Simulation summary

v2-sregTM predicts that Pb₃CdSeTe₃ [#8] (biaxial ε∥ = +2%, (001) plane) has a computed band-gap energy of 0.9 eV.

hybrid DFT (HSE06) predicts that InAl₃As₄ [#69] has a computed band-gap energy of 0.0 eV.